Calculated properties

| formula | space group | system | method | remark | result |
|---|---|---|---|---|---|
| reaction Mo(N(CH3)2)4* → Mo(N(CH3)2)3* + N(CH3)2* on Si-terminated tetragonal MoSi2(112) precovered with 3.6 N(CH3)2 per nm² | - | lateral cell area: 1.65 nm² | harmonic transition-state theory on r²SCAN+rVV10//rev-vdW-DF2 | the same calculation in rev-vdW-DF2 missed its lab check on clean surfaces' barriers; DFT didn't follow the whole path; may be too fast, as any rise to the separated fragments isn't counted | log10(k<sub>f</sub>/s⁻¹) at 200 °C -14.3; log10(k<sub>f</sub>/s⁻¹) at 300 °C -10.9; log10(k<sub>f</sub>/s⁻¹) at 400 °C -8.4; log10(s<sub>r</sub>) at 300 °C, with s<sub>r</sub> the reactive sticking coefficient without blocking by the layer -22.8 |
| reaction C6H6* → cyclo[CCHCHCHCHCH]* + H* on Al-terminated Al3Ti(110) | - | - | rev-vdW-DF2 | this method missed its lab check | activation barrier relative to the adsorbed reactant 1.43 eV; E<sub>TS</sub> relative to the gas-phase reactant 0.92 eV |
| RuAl | Pm-3m | free-standing 1.52 nm diameter [110] nanowire, 58 atoms per repeat, as Al29Ru29 | PBEsol on rescaled r²SCAN geometries | functionals differ widely on its moments | electronic density of states at the Fermi energy, N(E<sub>F</sub>) 0.859 states/(eV atom) |
| aqueous-phase reaction C<sub>2</sub>H<sub>4</sub>N<sub>4</sub> = C<sub>2</sub>H<sub>3</sub>N<sub>4</sub>⁻ + H⁺ | - | ligand, in any protonation state: 3-amino-1,2,4-triazole | ωB97M-V/SMD//B3LYP-D4 with 12 explicit outer waters | the method's mean absolute error on like measurements is 1.1 log units | negative base-10 logarithm of the acid dissociation constant at 25 °C 11.1; Δ<sub>r</sub>G⦵(25 °C) 63.6 kJ mol⁻¹ |